molybdenum mononitride (P63/mmc)
functional: GGA-PBEsol
computed electronic band gap: 0.00 eV
measured: MoN (hexagonal, ordered, P63mc): band gap = 0 eV (a metal, no gap)

osmium dioxide (C2/m)
functional: GGA-PBEsol
calculated density: 11.86 g/cm^3
DOS at the Fermi level: 0.71 per eV per atom
measured: OsO2 (phase not stated): density = 11.4 g/cm³ (tetragonal)